Calculated properties

1. MgCo4Zn3 (P4/mmm): HSE06 lowest zone-center optical phonon frequency (negative if imaginary) 99.12 cm^-1